RbTlSiS3 (C2/m) / r²SCAN+rVV10 / vibrational free energy at 50 K 35 meV atom⁻¹ / vibrational free energy at 100 K 28 meV atom⁻¹ / vibrational free energy at 200 K 3 meV atom⁻¹ / vibrational free energy at 298 K -31 meV atom⁻¹ / vibrational free energy at 600 K -179 meV atom⁻¹ / vibrational free energy at 1000 K -433 meV atom⁻¹
orthorhombic palladium diselenide / r²SCAN+SOC (remark: The undoped crystal's own electrons and holes change the coefficient by 10 μV/K or more up to 10²⁰ per cm³ at 300 K, up to 10²⁰ at 600 K and up to 10²⁰ at 900 K, and the second set's often at heavier doping and lower temperature too. Those values, of which some even have their sign reversed, hang on the overlap, and on giving electrons and holes the same relaxation time. r2SCAN can close a real gap. HSE06 gives these bands a gap of 0.57 eV) / equilibrium electron-hole pair density of the undoped crystal at 300 K 2.4e+19 per cm³ / equilibrium electron-hole pair density of the undoped crystal at 600 K 6.6e+19 per cm³ / equilibrium electron-hole pair density of the undoped crystal at 900 K 1.3e+20 per cm³
AgSO4·H2O (P-1) / r²SCAN and HSE06 / highest polar longitudinal optical phonon frequency 3406 1/cm
Ba2Bi3 (Immm) / r²SCAN+rVV10 / percent change in lattice parameter a per 1% change in volume 0.33 / percent change in lattice parameter b per 1% change in volume 0.32 / percentage lattice strain Δc/c at 1% volume dilatation 0.35
calcium scandium oxide (Cmcm) / DFT-r2SCAN / high-frequency relative permittivity 4.21 / ε_ion 16.2 / refractive index (RI) 2.05 / optical birefringence 0.066 / sub-gap reflectivity R 0.119 / electronic polarisability 10.2 Å³ per formula unit
AgBiMo2O8 (I-4) / DFT-r2SCAN / convex hull distance ΔE_hull 0.0 meV atom⁻¹ / cohesive energy E_c 5.03 eV/atom / D_calc 6.59 g/cc / ΔH_f (incl. SOC) -1.717 eV/atom
PtIn6Ga2O8 (Fm-3m), calculated at 600 K / DFT-r2SCAN / cubic-to-harmonic force ratio in percent at classical thermal displacements 23 / four-phonon percentage of the total scattering rate of heat-carrying phonons 11 / percent of lattice heat conduction due to interband phonon tunneling 9
Mg(NO3)2·2H2O (P21/c) / r²SCAN+rVV10 and r²SCAN / electron polaron coupling constant α 7.15 / dimensionless Fröhlich hole–phonon coupling constant 9.87 / average ħω_LO 66 meV
BeCdGe2P4 (I-4), at 600 K / DFT-r2SCAN / median phonon mean free path for heat conduction 150 nm / median group speed of heat-conducting phonon modes 2.9 km/s / thermal-conductivity-weighted median phonon lifetime 47 ps
Ag6Te2Se (C2/m) / HSE06+SOC / undoped σ/τ along the least conducting axis at 300 K 0.18 ×10¹⁸ per Ω m s / undoped σ/τ along the least conducting axis at 600 K 0.68 ×10¹⁸ per Ω m s / undoped σ/τ along the least conducting axis at 900 K 1.5 ×10¹⁸ per Ω m s
MgHfO3 (R-3), electrons / HSE06+SOC / Seebeck coefficient (1e+18 cm⁻³ doping, 600 K) -820 μV K⁻¹ / Seebeck coefficient (1e+19 cm⁻³ doping, 600 K) -622 μV K⁻¹ / Seebeck coefficient (1e+20 cm⁻³ doping, 600 K) -423 μV K⁻¹ / Seebeck coefficient (1e+21 cm⁻³ doping, 600 K) -223 μV K⁻¹
LaMg2Ni (Cmcm) / DFT-r2SCAN / vibrational free energy at 50 K 28 meV atom⁻¹ / vibrational free energy at 100 K 23 meV atom⁻¹ / vibrational free energy at 200 K 2 meV atom⁻¹ / vibrational free energy at 298 K -31 meV atom⁻¹ / vibrational free energy at 600 K -173 meV atom⁻¹ / vibrational free energy at 1000 K -422 meV atom⁻¹
calcium pyroniobate (P21), conduction-band electrons / r²SCAN+SOC / Seebeck coefficient (1e+18 cm⁻³ doping, 600 K) -671 μV K⁻¹ / Seebeck coefficient (1e+19 cm⁻³ doping, 600 K) -473 μV K⁻¹ / Seebeck coefficient (1e+20 cm⁻³ doping, 600 K) -280 μV K⁻¹ / Seebeck coefficient (1e+21 cm⁻³ doping, 600 K) -122 μV K⁻¹
barium tetrafluoridobromate(III) (I-4) / DFT-r2SCAN / strongest IR peak position 454 1/cm / integrated molar absorption coefficient of the strongest IR band 1360 km/mol / total infrared absorption intensity 3571 km/mol / highest polar longitudinal optical phonon frequency 576 1/cm
Li4SeO5 (C2/c), calculated at 300 K / DFT-r2SCAN / frequency at which the normalised accumulated lattice thermal conductivity for 100 nm crystallites reaches 50% 91 1/cm / frequency at which the normalised accumulated lattice thermal conductivity for 100 nm crystallites reaches 90% 201 1/cm
BaMg3TiN4 (Cm), electrons / HSE06+SOC / Seebeck coefficient (1e+18 cm⁻³ doping, 900 K) -774 μV K⁻¹ / Seebeck coefficient (1e+19 cm⁻³ doping, 900 K) -576 μV K⁻¹ / Seebeck coefficient (1e+20 cm⁻³ doping, 900 K) -379 μV K⁻¹ / Seebeck coefficient (1e+21 cm⁻³ doping, 900 K) -190 μV K⁻¹